Calculated properties

Crystal  Case  Method  Remark  Result
OH-terminated α-cristobalite SiO2(101), 4.9 single SiOH/nm²  reaction O-H* + MoOCl4 → O-MoOCl3* + HCl (first ligand exchange), 1.63 nm² surface cell  ωB97M-V//r2SCAN+rVV10 with a CCSD(T) cluster correction  r2SCAN+rVV10 missed its lab check on barriers  activation barrier (from the adsorbed state) 0.75 eV; reverse barrier (from the adsorbed products) 0.57 eV; overall barrier (largest rise from any state to a later one, desorption included) 0.79 eV
Si(100)-(2×1), with one Cl on each dimer atom  etch step (*Si)2SiCl2 + HF(g) → (*Si)SiCl2F + *SiH (HF breaking the Si-Si back bond; once the site has reacted with 1 Cl2), 1.18 nm² cell  r2SCAN+rVV10  this method missed its lab check on barriers; includes the strain of a crowded layer  activation barrier (from the adsorbed state) 1.15 eV; transition-state energy (relative to the separated reactants) 0.95 eV; reverse barrier 2.82 eV; overall barrier (largest rise from any state to a later one) 1.15 eV